formula, symmetry, method, result
rhombohedral Ca3Ni6GaB2, #166, DFT (r2SCAN), interband contribution to ε2 at 3 eV 8.6; interband contribution to ε2 at 5 eV 5.6
LuB2C, Pbam, DFT (r2SCAN), interband contribution to ε2 at 0.5 eV 33; interband contribution to ε2 at 0.75 eV 21; interband contribution to ε2 at 1 eV 13; interband contribution to ε2 at 1.25 eV 13; interband contribution to ε2 at 1.5 eV 11; interband contribution to ε2 at 2 eV 8.6
tetragonal TiNb2Zn, #123, DFT (r2SCAN), interband contribution to ε2 at 0.5 eV 113; interband contribution to ε2 at 0.75 eV 74; interband contribution to ε2 at 1 eV 50; interband contribution to ε2 at 1.25 eV 35; interband contribution to ε2 at 1.5 eV 28; interband contribution to ε2 at 2 eV 25
cubic LaPt4Zn, #216, DFT (r2SCAN), interband contribution to ε2 at 3 eV 15; interband contribution to ε2 at 5 eV 9.2
tetragonal Fe4Al3Si, #123, DFT (r2SCAN), interband contribution to ε2 at 3 eV 13; interband contribution to ε2 at 5 eV 7.8
tetragonal NbCuAl, #107, DFT (r2SCAN), interband contribution to ε2 at 0.5 eV 20; interband contribution to ε2 at 0.75 eV 29; interband contribution to ε2 at 1 eV 37; interband contribution to ε2 at 1.25 eV 35; interband contribution to ε2 at 1.5 eV 29; interband contribution to ε2 at 2 eV 19
orthorhombic YCu6Au6, #71, DFT (r2SCAN), interband contribution to ε2 at 3 eV 10; interband contribution to ε2 at 5 eV 4.7
tetragonal LaSc2Pt2, #139, DFT (r2SCAN), interband contribution to ε2 at 0.5 eV 49; interband contribution to ε2 at 0.75 eV 38; interband contribution to ε2 at 1 eV 30; interband contribution to ε2 at 1.25 eV 28; interband contribution to ε2 at 1.5 eV 31; interband contribution to ε2 at 2 eV 13
tetragonal YSn2Ge, #123, DFT (r2SCAN), interband contribution to ε2 at 3 eV 14; interband contribution to ε2 at 5 eV 6.4
cubic Pd3ScS4, #223, DFT (r2SCAN), interband contribution to ε2 at 3 eV 12; interband contribution to ε2 at 5 eV 6.4
TaV, P63/mmc, DFT (r2SCAN), interband contribution to ε2 at 3 eV 20; interband contribution to ε2 at 5 eV 13
Sc6Pt5Al, P2/m, DFT (r2SCAN), interband contribution to ε2 at 3 eV 6.3; interband contribution to ε2 at 5 eV 15